First-principles data

SevenNet-l3i5 (machine-learned potential) gives MnFeAl4 (space group P4/mmm) a bulk modulus K of 144 GPa.

PET-OMat-S (machine-learned potential) gives orthorhombic ordered Hf₀.₅Zr₀.₅N (space group Pmmn) a bulk modulus K of 244 GPa.

rVV10 predicts that triclinic Pt1 S1 Se3 Te1 (space group P1) has a bulk modulus K of 37 GPa.

PET-OMat-S (machine-learned potential) gives monoclinic C3 Co6 In1 Mg2 Ru3 (space group C2/m) a bulk modulus K of 191 GPa.

DFT-PBEsol gives tetragonal Ag1 Ca2 Y1 (space group P4mm) a bulk modulus K of 31 GPa.

Stillinger-Weber (force field) gives Hg4SSe3 (space group Amm2) a bulk modulus K of 55 GPa.

PET-OMat-S (machine-learned potential) predicts that orthorhombic Al1 N2 Y1 (space group Pna2₁) has a bulk modulus K of 143 GPa.

PET-OMat-S (machine-learned potential) gives monoclinic Cd3 S1 Se1 Te1 (space group Cc) a bulk modulus K of 43 GPa.

MACE-MPA-0 (machine-learned potential) predicts that MgPdNiIn (space group F-43m) has a bulk modulus K of 106 GPa.

DFT-PBEsol gives tetragonal B2 Co1 Fe2 (space group P4/mbm) a bulk modulus K of 270 GPa.

MACE-MPA-0 (machine-learned potential) gives rhombohedral As4 Ba3 Ca3 P2 (space group R32) a bulk modulus K of 37 GPa.

DFT-PBEsol predicts that tetragonal C3 Si5 (space group I-42m) has a bulk modulus K of 170 GPa.

PET-OMAD-S (machine-learned potential) gives orthorhombic ordered Mo₀.₇₅W₀.₂₅Pt (space group Fmm2) a bulk modulus K of 293 GPa.

DFT-PBEsol predicts that monoclinic In1 La2 O6 Sc1 (space group P2₁/c) has a bulk modulus K of 160 GPa.

SevenNet-l3i5 (machine-learned potential) predicts that tetragonal Fe3 Ga1 Ni4 (space group I4/mmm) has a bulk modulus K of 143 GPa.

PET-OMat-S (machine-learned potential) gives TiRu6Si5 (space group Cmmm) a bulk modulus K of 241 GPa.